We ran PBEsol + Landauer transport on the Σ57 (227)[1-10] symmetric tilt grain boundary in fcc Al (remark: the same calculation in r2SCAN missed its lab check) and found that its Sharvin-corrected specific resistance is 0.273 fΩ m², its electron reflection coefficient R (mean) is 29.4 % and its Landauer G/A is 1.075 ×10¹⁵ S/m².
We ran HSE06-D3//r2SCAN+rVV10 on SiMe3(NHSiMe3) adsorbed on bare amorphous InGaZnO4 (molecularly adsorbed at 0.86 per nm²) (remark: not checked against measurements; one small patch, and a learned potential made the glass; a bond of the surface opens) and found that its adsorption energy, defined as E(adsorbate/surface) − E(surface) − E(free adsorbate) is -2.36 eV.
We ran ωB97M-V/C-PCM//B3LYP-D4 on the aqueous cleavage of the Si-N bond of SiH2(NH2)-NHSiH3 (a cluster model of hydrogen-rich nitride or polysilazane) by OH⁻ (3 further explicit waters, etchant at 1 mol/L, an alternative to the lowest path found, associative path) (remark: this method missed its lab check; ωB97M-V's Si-N barriers are far below those from measured etch rates) and found that its overall free-energy barrier ΔG‡ (25 °C, largest climb from the reactants or any earlier minimum) is 48.0 kJ mol⁻¹.
We ran PBEsol ΔSCF on r2SCAN+rVV10 geometries on a surface Ru atom (bonded to 9 Ru, and to Cl and Si of the adsorbate; level with the adsorbate-free surface's top heavy atom) beside intact adsorbed SiCl2 on pristine Ru(0001) (θ = 0.99 nm⁻²) (remark: its lab check passed, but had no case like this; at best metastable, as a reacted form is lower) and found that its BE(Ru 3d5/2) relative to the Fermi edge with single-line experimental calibration is 279.79 eV and its E_B(Ru 3d5/2) − E_B(substrate Ru 3d5/2) is -0.20 eV.
When the reactant complex of the gas-phase oxidative addition Rh(C2H4)(acac) + H2O → RhH(C2H4)(acac)(OH) (singlet; acac: acetylacetonate) is calculated with ωB97X-D3(BJ), the entropy relative to the separated reactants at 298 K and 1 bar is -141.4 J/(mol K) and the sum of Hirshfeld charges on the atoms of the first reactant is -0.18 e.
When the gas-phase dissociative electron attachment e⁻ + NHtBu → NtBu⁻ + H (parent molecule: tert-butylaminyl radical) is calculated with CCSD(T)//ωB97X-D3(BJ) (remark: not checked against measurements), the thermodynamic energy threshold E_thr at 0 K is 3.32 eV.
When gaseous IrMeCl (name: chloro(methyl)iridium) is calculated with B2GP-PLYP-D3(BJ)//ωB97X-D3(BJ) (remark: a ground state's spin is unsure), the electronic energy difference E(quartet) − E(doublet) is 0.20 eV.
When OsScB2 in Pnma (DFT-r2SCAN optimised structure, b_0 < a_0 < c_0) is calculated with LAK + Boltzmann transport with a constant mean free path (remark: not checked against measurements), the three-axis average of the transverse orbital MR at a field-mean free path product of 100 T nm is 1.7 %, the three-axis average of the transverse orbital MR at a field-mean free path product of 1000 T nm is 47 %, the longitudinal orbital MR (three-axis average, field × mean free path = 100 T nm) is 1.1 % and the longitudinal orbital MR (three-axis average, field × mean free path = 1000 T nm) is 19 %.